DFT results

According to transition-state theory with Eckart tunneling on ωB97M-V//ωB97X-D3(BJ), the gas-phase ligand-exchange reaction WH2Cl4 + SiH4 → WH3Cl3 + SiH3Cl (remark: not checked against measurements; a lower saddle may exist) has a log10 of the per-collision reaction probability at 100 °C in the high-pressure limit of -8.7, a log10 of the per-collision reaction probability at 200 °C in the high-pressure limit of -7.9, a log10 of the per-collision reaction probability at 300 °C in the high-pressure limit of -7.3 and a log10 of the per-collision reaction probability at 400 °C in the high-pressure limit of -6.9. According to transition-state theory with Eckart tunneling on ωB97M-V//ωB97X-D3(BJ), the gas-phase protolysis AlH(C2H5)2 + H2 → AlH2(C2H5) + C2H6 (remark: this method missed its lab check on rates) has a log10 of the per-collision reaction probability at 100 °C in the high-pressure limit of -17.9, a log10 of the per-collision reaction probability at 200 °C in the high-pressure limit of -15.0, a log10 of the per-collision reaction probability at 300 °C in the high-pressure limit of -13.1 and a log10 of the per-collision reaction probability at 400 °C in the high-pressure limit of -11.7. At the transition-state theory with Eckart tunneling on ωB97M-V//ωB97X-D3(BJ) level, the gas-phase abstraction Ir(EtCp)(CO)2 + Cl → Ir(cyclo[C(CH2CH2)CHCHCHCH])(CO)2 + HCl (remark: not checked against measurements; the pair may be trapped as a complex) shows a log10 of the per-collision reaction probability at 100 °C in the high-pressure limit of -1.3, a log10 of the per-collision reaction probability at 200 °C in the high-pressure limit of -1.6, a log10 of the per-collision reaction probability at 300 °C in the high-pressure limit of -1.8 and a log10 of the per-collision reaction probability at 400 °C in the high-pressure limit of -1.9. According to transition-state theory with Eckart tunneling on ωB97M-V//ωB97X-D3(BJ), the protonolysis reaction BCl2OH(g) + H2O(g) → BCl(OH)2(g) + HCl(g) (remark: this method missed its lab check on rates) has a log10 of the per-collision reaction probability at 100 °C in the high-pressure limit of -10.7, a log10 of the per-collision reaction probability at 200 °C in the high-pressure limit of -9.4, a log10 of the per-collision reaction probability at 300 °C in the high-pressure limit of -8.5 and a log10 of the per-collision reaction probability at 400 °C in the high-pressure limit of -7.9. At the transition-state theory with Eckart tunneling on ωB97M-V//ωB97X-D3(BJ) (ωB97X-V for some structures) level, the gas-phase oxygen transfer MoCp(CO)(NO) + N2O → MoOCp(CO)(NO) + N2 (remark: this method missed its lab check on rates; overstated, as the saddle lies below the reactants; a far lower saddle may exist) shows a log10 of the per-collision reaction probability at 100 °C in the high-pressure limit of -4.9, a log10 of the per-collision reaction probability at 200 °C in the high-pressure limit of -4.9, a log10 of the per-collision reaction probability at 300 °C in the high-pressure limit of -4.8 and a log10 of the per-collision reaction probability at 400 °C in the high-pressure limit of -4.8. According to transition-state theory with Eckart tunneling on ωB97M-V//ωB97X-D3(BJ), the gas-phase ligand exchange Cu(iPr-amd) + SiH2Cl2 → CuCl + SiH2ClN(C(CH3)(NCH(CH3)2))(CH(CH3)2) (iPr-amd: N,N'-diisopropylacetamidinate) (remark: not checked against measurements; a lower saddle may exist; overstated, as the saddle lies below the reactants; the pair may be trapped as a complex) has a log10 of the per-collision reaction probability at 100 °C in the high-pressure limit of -1.1 and a log10 of the per-collision reaction probability at 200 °C in the high-pressure limit of -2.2. According to transition-state theory with Eckart tunneling on ωB97M-V//ωB97X-D3(BJ), the gas-phase silylation CuI + SiHCl3 → Cu(SiCl3) + HI (remark: not checked against measurements) has a log10 of the per-collision reaction probability at 100 °C in the high-pressure limit of -16.1, a log10 of the per-collision reaction probability at 200 °C in the high-pressure limit of -13.5, a log10 of the per-collision reaction probability at 300 °C in the high-pressure limit of -11.8 and a log10 of the per-collision reaction probability at 400 °C in the high-pressure limit of -10.6. At the transition-state theory with Eckart tunneling on ωB97M-V//ωB97X-D3(BJ) level, H2O oxidative addition at Ir(Me-amd)(CO) forming IrH(Me-amd)(OH)(CO) in the gas phase (Me-amd: N,N'-dimethylacetamidinate) (remark: this method missed its lab check on rates; overstated, as the saddle lies below the reactants; may be far slower at low pressure) shows a log10 of the per-collision reaction probability at 100 °C in the high-pressure limit of -0.8, a log10 of the per-collision reaction probability at 200 °C in the high-pressure limit of -1.6, a log10 of the per-collision reaction probability at 300 °C in the high-pressure limit of -2.1 and a log10 of the per-collision reaction probability at 400 °C in the high-pressure limit of -2.5. At the transition-state theory with Eckart tunneling on ωB97M-V//ωB97X-D3(BJ) level, the gas-phase abstraction ScCp2Cl + SiCl3 → ScCp2 + SiCl4 (remark: not checked against measurements; in ωB97M-V at 300 °C it's limited by the products' separation, so only an upper bound; overstated, as the saddle lies below the reactants) shows a log10 of the per-collision reaction probability at 100 °C in the high-pressure limit of -3.3, a log10 of the per-collision reaction probability at 200 °C in the high-pressure limit of -2.9, a log10 of the per-collision reaction probability at 300 °C in the high-pressure limit of -2.8 and a log10 of the per-collision reaction probability at 400 °C in the high-pressure limit of -3.2. At the transition-state theory with Eckart tunneling on ωB97M-V//ωB97X-D3(BJ) level, the protonolysis reaction SiBr4(g) + (CH3)3CNH2(g) → SiBr3NHC(CH3)3(g) + HBr(g) (remark: this method missed its lab check on rates) shows a log10 of the per-collision reaction probability at 100 °C in the high-pressure limit of -11.1, a log10 of the per-collision reaction probability at 200 °C in the high-pressure limit of -10.1, a log10 of the per-collision reaction probability at 300 °C in the high-pressure limit of -9.4 and a log10 of the per-collision reaction probability at 400 °C in the high-pressure limit of -8.9. At the transition-state theory with Eckart tunneling on ωB97M-V//ωB97X-D3(BJ) level, the gas-phase oxidative addition WCp2 + HF → WHCp2F (remark: this method missed its lab check on rates; needs a change of spin, so may be far slower; may be far slower at low pressure; a path in another spin may be far faster; strong spin-orbit coupling is left out) shows a triplet-channel log_10(reaction probability per collision) at 100 °C and p → ∞ of -12.5, a triplet-channel log_10(reaction probability per collision) at 200 °C and p → ∞ of -10.6, a triplet-channel log_10(reaction probability per collision) at 300 °C and p → ∞ of -9.4 and a triplet-channel log_10(reaction probability per collision) at 400 °C and p → ∞ of -8.5. At the transition-state theory with Eckart tunneling on ωB97M-V//ωB97X-D3(BJ) level, SiH2Cl2 oxidative addition at Rh(Me-amd)(CO)2 forming RhH(Me-amd)(SiHCl2)(CO)2 in the gas phase (Me-amd: N,N'-dimethylacetamidinate) (remark: this method missed its lab check on rates; may be far slower at low pressure) shows a log10 of the per-collision reaction probability at 100 °C in the high-pressure limit of -10.6, a log10 of the per-collision reaction probability at 200 °C in the high-pressure limit of -9.6, a log10 of the per-collision reaction probability at 300 °C in the high-pressure limit of -9.0 and a log10 of the per-collision reaction probability at 400 °C in the high-pressure limit of -8.6. According to transition-state theory with Eckart tunneling on ωB97M-V//ωB97X-D3(BJ) (ωB97X-V for some structures), the gas-phase oxidative addition Ru(PhEt) + H2S → RuH(PhEt)(SH) (PhEt: ethylbenzene) (remark: this method missed its lab check on rates; in ωB97M-V at 300 °C it's limited by collisions, so only an upper bound; needs a change of spin, so may be far slower; overstated, as the saddle lies below the reactants; may be far slower at low pressure) has a triplet-channel log_10(reaction probability per collision) at 100 °C and p → ∞ of 0.0, a triplet-channel log_10(reaction probability per collision) at 200 °C and p → ∞ of 0.0, a triplet-channel log_10(reaction probability per collision) at 300 °C and p → ∞ of 0.0 and a triplet-channel log_10(reaction probability per collision) at 400 °C and p → ∞ of 0.0. According to transition-state theory with Eckart tunneling on ωB97M-V//ωB97X-D3(BJ), the gas-phase oxygen transfer RhCl(PF3)2 + N2O → RhOCl(PF3)2 + N2 (remark: this method missed its lab check on rates; spin-contaminated; a lower saddle may exist; needs a change of spin, so may be far slower; a far lower saddle may exist) has a base-10 logarithm of the high-pressure-limit probability of reaction per collision on the singlet potential energy surface at 100 °C of -23.0, a base-10 logarithm of the high-pressure-limit probability of reaction per collision on the singlet potential energy surface at 200 °C of -18.9, a base-10 logarithm of the high-pressure-limit probability of reaction per collision on the singlet potential energy surface at 300 °C of -16.1 and a base-10 logarithm of the high-pressure-limit probability of reaction per collision on the singlet potential energy surface at 400 °C of -14.2. At the transition-state theory with Eckart tunneling on ωB97M-V//ωB97X-D3(BJ) level, the gas-phase protolysis Pt(CH3)(cod)(OH) + H2O → Pt(cod)(OH)2 + CH4 (cod: 1,5-cyclooctadiene) (remark: this method missed its lab check on rates) shows a log10 of the per-collision reaction probability at 100 °C in the high-pressure limit of -27.9, a log10 of the per-collision reaction probability at 200 °C in the high-pressure limit of -23.2, a log10 of the per-collision reaction probability at 300 °C in the high-pressure limit of -20.0 and a log10 of the per-collision reaction probability at 400 °C in the high-pressure limit of -17.7. At the transition-state theory with Eckart tunneling on ωB97M-V//ωB97X-D3(BJ) level, the insertion SiH3N(CH3)2(g) + SiHCl(g) → CH3N(CH3)SiH2SiH2Cl(g) (remark: this method missed its lab check on rates; overstated, as the saddle lies below the reactants; may be far slower at low pressure) shows a log10 of the per-collision reaction probability at 100 °C in the high-pressure limit of -2.8, a log10 of the per-collision reaction probability at 200 °C in the high-pressure limit of -3.5, a log10 of the per-collision reaction probability at 300 °C in the high-pressure limit of -3.9 and a log10 of the per-collision reaction probability at 400 °C in the high-pressure limit of -4.1.